Calculated properties

Na6SbBi in P-6m2, (11-20) surface, 13.6 Å film by DFT-PBE -> IP 3.52 eV
Al2CS(11-20) in R3m, No. 160, 8.6-Å-thick slab by DFT-PBE -> γ_surf 1.17 J m-2
Ge2N4Si(010) in P2_1/m, No. 11, 4.5-Å-thick slab by vdW-DF-C09 -> IP 5.99 eV
Mg2O8Pt3(0001) in R-3m, No. 166, 9.7-Å-thick slab by DFT-PBEsol -> γ_surf 0.67 J m-2
Ge2IrNi3Si2 in Pm, No. 6 by DFT-PBE -> mean atomic volume 13.6 Å³/atom
As4GeRb2Zn3 in C222, No. 21, point defect S(As), dopant: S, 25% by PBE+D3(BJ) -> density of states N(E) averaged over approximately E_F ± 0.4 eV 0.157 states/eV per atom
MoSeTe in P6_3mc, No. 186, freestanding sheet, 2L by PBE+D3(BJ) (remark: doubtful) -> IP 4.16 eV
Si3Sn(10-10) in P-3m1, No. 164, slab thickness 14.0 Å, H-passivated by DFT (LDA) -> EA 4.12 eV
Au2GeK2Se4(010) in Fddd, No. 70, 14.0-Å-thick slab by DFT-PBE -> average nearest-neighbour interatomic distance 2.631 Å, film thickness (nucleus to nucleus) 13.27 Å, shortest nearest-neighbor distance 2.400 Å
Al2Ru3Sc in P-3m1, No. 164 by LAK (remark: doubtful: it includes the strain energy of another functional's geometry) -> formation energy per atom -0.69 eV per atom
A15 V3Si in Pm-3n, Mn substituting for V, 1 in 24 by DFT-r2SCAN -> cell length a 4.663 Å, average distance from the dopant site to its 14 nearest neighbors 2.691 Å, volume change per atom -0.958 %
LaNi2Ge2 in I4/mmm, (100) surface, 6.2 Å film by DFT (LDA) -> workfunction 4.03 eV
zinc-blende CdSe in F-43m, (110) surface, 10.7 Å film by DFT-PBE -> IP 5.58 eV; vs experiment: CdSe (wurtzite, P63mc): ionisation energy 6.62 eV ((110) face, photothreshold)
Ni (nickel), (111) surface, 14.0-Å-thick slab by WC -> density of states N(E) averaged over approximately E_F ± 0.2 eV 1.683 states/eV per atom, spin polarization around the Fermi energy -79.25 %, maximum site-projected spin moment 0.683 μB
CuPtSn2 in Pnnm, No. 58 by DFT (LDA) (remark: doubtful: it includes the strain energy of another functional's geometry) -> formation energy per atom -0.38 eV per atom
O4SiSn(010) in Cmmm, No. 65, 9.8-Å-thick slab by DFT (LDA) -> EA 6.16 eV
HfO8Zr3 in Pmm2, No. 25, point defect Hf(Zr)⁰ (site 1 of 2), relative to the pure elements, supercell of 24 atoms by DFT-PBEsol (remark: doubtful) -> formation energy -0.29 eV
β′-molybdenum(VI) oxide in P2_1/c, No. 14, point defect N(O) (site 6 of 6), 1/24 substitution by DFT-PBEsol -> total spin moment per cell 1 μB, maximum site-projected spin moment 0.399 μB
Cd3SeTe2 in C2, No. 5, point defect V(Se)⁰, relative to the pure elements, supercell of 24 atoms by PET-OMat-S (machine-learned potential) -> formation energy 2.01 eV
cubic sodium thioantimonate(001), 7.1-Å-thick slab by DFT-PBEsol -> EA 4.19 eV
Al2As5In4P in Cm, No. 8 by SevenNet-l3i5 (machine-learned potential) -> B_0 56 GPa
Ga2SSe in C2/m, No. 12, freestanding sheet, 2L by PBE+D4 -> IP 5.69 eV
As2GaIn2Sb in Cm, No. 8, point defect Sb(As)⁰, relative to the pure elements, supercell of 30 atoms by DFT-PBE (remark: doubtful) -> formation energy 0.39 eV
N3NbTi2(001) in I4/mmm, No. 139, 12.8-Å-thick slab by DFT-PBEsol -> workfunction 3.24 eV